DFT results

Formula & Symmetry & Theory & Result & measured \\
\hline
KTl2I3 & Immm & r2SCAN+rVV10 shifted to the HSE06 gap & a-axis refractive index at 589 nm 2.26; real part of the refractive index for E ∥ b at 589 nm 2.33; c-axis refractive index at 589 nm 2.26 & - \\
Sc4Ni2AlGe4 & C2/m & r2SCAN meta-GGA & imaginary part of the interband dielectric function at 3 eV 14; imaginary part of the interband dielectric function at 5 eV 9.7 & - \\
LaPt4Si & Cmcm & r2SCAN meta-GGA & average volume per atom 17.7 A^3/atom & - \\
Y$_{6}$PtAu$_{5}$ & Immm, no. 71 & r2SCAN meta-GGA & average QTAIM atomic volume of Y 15.4 Å3; average QTAIM atomic volume of Pt 30.9 Å3; average QTAIM atomic volume of Au 29.9 Å3 & - \\
Mn2Ni9In & P4/mmm & r2SCAN meta-GGA & ratio of absorption cross-section to particle volume for a small sphere suspended in water at wavelengths of 400 to 700 nm 14 μm²/μm³; ratio of absorption cross-section to particle volume for a small sphere suspended in water at wavelengths of 700 to 1350 nm 4.6 μm²/μm³ & - \\
NaZnPSe$_{4}$ & I$\bar{4}$, no. 82 & r2SCAN+rVV10 shifted to the HSE06 gap & real part of the refractive index at 589 nm with the electric field perpendicular to c 2.50; c-axis refractive index at 589 nm 2.33 & - \\
γ-Ce$_{3}$Al & - & r2SCAN meta-GGA & Ce 5d orbital occupancy per atom 2.4; occupied Ce 5d band center relative to the Fermi level -1.43 eV; Ce 4f orbital occupancy per atom 1.1; occupied Ce 4f band center relative to the Fermi level -0.47 eV; Al 3p orbital occupancy per atom 1.8; occupied Al 3p band center relative to the Fermi level -1.52 eV & - \\
Tl$_{3}$La$_{2}$MnS$_{6}$ & C2/m, no. 12 & r2SCAN+rVV10 & absolute local spin moment on Mn including SOC 3.75 Bohr magnetons & - \\
HfZr$_{2}$Ti & I$\bar{4}$m2, no. 119 & r2SCAN meta-GGA & N_5d(E$_{F}$) of Hf in states/(eV·Hf atom) 1.04; N_4d(E$_{F}$) of Zr in states/(eV·Zr atom) 1.05; N_3d(E$_{F}$) of Ti in states/(eV·Ti atom) 1.43 & - \\
Ni3AuN & Pm-3m & r2SCAN meta-GGA & average QTAIM atomic volume of Ni 9.5 Å3; average QTAIM atomic volume of Au 18.4 Å3; average QTAIM atomic volume of N 7.9 Å3 & - \\
C6H16Cl2CuN8O2S2 & P21/c & r2SCAN+rVV10 & magnetization M 0.03 μB/atom & - \\
Pm(SO$_{4}$)F & Pnma, no. 62 & r2SCAN meta-GGA & effective mass of holes in the a direction 9.5 m₀; hole eff. mass (c direction) 14 m₀; hole eff. mass (b direction) 27 m₀ & - \\
V$_{3}$Fe$_{3}$C & Fd$\bar{3}$m, no. 227 & r2SCAN meta-GGA & shear modulus G 111 GPa; modulus of elasticity in tension 280 GPa; ν 0.26; theoretical density 6.90 g/cc; bulk modulus (K) 193 GPa; universal elastic anisotropy index 0.04 & - \\
Cu$_{5}$Se$_{2}$S$_{2}$ & Cm, no. 8 & r2SCAN meta-GGA & plasma energy ħω_p 1.68 eV; root mean square (RMS) electron velocity on the Fermi surface 1.71 ×10⁵ m/s; ρλ 32.7 ×10⁻¹⁶ Ω m²; lowest plasma frequency ω$_{p}$ 1.47 eV; largest principal plasma frequency 1.79 eV; figure of merit ρλ along the optimal transport axis 28.9 ×10⁻¹⁶ Ω m² & - \\
Sc$_{3}$Pd$_{4}$Al & I4/mmm, no. 139 & r2SCAN meta-GGA & CIELAB lightness L* 68; a* 14; b* 14; chroma (C*$_{ab}$) 19 & - \\
K$_{2}$PuTa$_{2}$O$_{7}$ & I4/mmm, no. 139 & r2SCAN+U & nearest-neighbour bond length d(Ta–O) 1.85 Å; nearest-neighbour bond length d(Pu–O) 2.71 Å; nearest-neighbour bond length d(K–O) 2.72 Å & - \\
CsLi3(NO3)4 & R32 & r2SCAN meta-GGA & nearest-neighbour bond length d(N–O) 1.24 Å; nearest-neighbour bond length d(Li–O) 2.05 Å; nearest-neighbour bond length d(Cs–O) 2.89 Å & - \\
CaPbMnBr$_{6}$ & P$\bar{3}$1c, no. 163 & r2SCAN+U+rVV10 & Pb 6s orbital occupancy per atom 2.0; normalized first moment of the occupied Pb 6s projected density of states about the VBM -6.57 eV; Pb 6p orbital occupancy per atom 1.3; Mn 3d orbital occupancy per atom 5.2; normalized first moment of the occupied Mn 3d projected density of states about the VBM -3.19 eV; Br 4p orbital occupancy per atom 5.6 & - \\
Th(NO$_{3}$)$_{2}$(OH)$_{2}$·2H$_{2}$O & C2/c, no. 15 & r2SCAN+rVV10 & m*$_{DOS}$ (electrons) 6.2 m₀; conduction band effective density of states N$_{c}$ at 300 K 3.8e+20 cm⁻³; energy distance from the lowest conduction band to the next 0.07 eV; effective hole mass 24 m₀; hole DOS mass m$_{dh}$ 22 m₀; VB effective density of states at 300 K 2.7e+21 cm⁻³ & - \\
Rb$_{2}$Li$_{2}$SiO$_{4}$ & P$\bar{1}$, no. 2 & r2SCAN meta-GGA & elastic constant C$_{11}$ 121 GPa; elastic constant C$_{12}$ 19.8 GPa; elastic constant C$_{13}$ 37.7 GPa; elastic constant C$_{22}$ 106 GPa; elastic constant C$_{23}$ 37.5 GPa; elastic constant C$_{33}$ 61.7 GPa & - \\
Sr2ZrTe4 & Pbam & r2SCAN+rVV10 & hole eff. mass (b direction) 0.37 m₀; hole eff. mass (c direction) 0.42 m₀; effective mass of holes in the a direction 0.88 m₀ & - \\
HfNbSb & Pmmn, no. 59 & r2SCAN meta-GGA & heat of formation -0.47 eV per atom & - \\
Hf$_{6}$FeZn$_{5}$ & Immm, no. 71 & r2SCAN meta-GGA & plasma energy ħω_p 2.16 eV; root mean square (RMS) electron velocity on the Fermi surface 2.48 ×10⁵ m/s; ρλ 28.7 ×10⁻¹⁶ Ω m²; lowest plasma frequency ω$_{p}$ 1.91 eV; largest principal plasma frequency 2.35 eV; figure of merit ρλ along the optimal transport axis 23.9 ×10⁻¹⁶ Ω m² & - \\
C$_{16}$H$_{17}$ClN$_{4}$OS & P$\bar{1}$, no. 2 & r2SCAN+rVV10 & mean Bader charge on carbon atoms 0.27 e; mean Bader charge on hydrogen atoms 0.13 e; mean Bader charge on oxygen atoms -1.26 e; mean Bader charge on nitrogen atoms -1.26 e; mean Bader charge on sulfur atoms -0.05 e; mean Bader charge on chlorine atoms -0.26 e & - \\
VNi$_{3}$Pt$_{3}$ & P6$_{3}$/m, no. 176 & r2SCAN meta-GGA & magnetic polarization J 0.26 T; spin polarization at the Fermi level -54 % & - \\
Ti$_{6}$VBi & Amm2, no. 38 & r2SCAN meta-GGA & heat of formation -0.04 eV per atom & - \\
Ca$_{6}$ZrO$_{8}$ & Fm$\bar{3}$m, no. 225 & r2SCAN meta-GGA & valence-band separation E$_{v1}$ − E$_{v2}$ 0.00 eV & - \\
Bi$_{2}$WO$_{6}$ & Aea2, no. 41 & r2SCAN meta-GGA & theoretical density 9.23 g/cc & Bi2WO6 (Pca21): density 9.5 g/cm³ \\
La$_{4}$ZnAl$_{3}$ & P4/mmm, no. 123 & r2SCAN meta-GGA & average volume per atom 27.4 A^3/atom & - \\
Zn(NH$_{3}$)CO$_{3}$ & Pna2$_{1}$, no. 33 & r2SCAN+rVV10 & elastic constant C$_{11}$ 39.3 GPa; elastic constant C$_{12}$ 18.4 GPa; elastic constant C$_{13}$ 14.5 GPa; elastic constant C$_{22}$ 60.9 GPa; elastic constant C$_{23}$ 28.7 GPa; elastic constant C$_{33}$ 27.3 GPa & - \\
Fe2(TeO3)3 & Pnma & r2SCAN+U shifted to the HSE06 gap & refractive index n (λ → ∞) 2.12; clamped-ion dielectric permittivity ε(∞) 4.48; n at 589 nm 2.20; double refraction at long wavelengths 0.079; birefringence at 589 nm 0.081; Abbe value 16 & - \\
CuV2Te4 & Pm & r2SCAN meta-GGA & product of resistivity and electron mean free path along the least favourable axis 63.6 ×10⁻¹⁶ Ω m²; degree of transport spin polarisation -40 % & - \\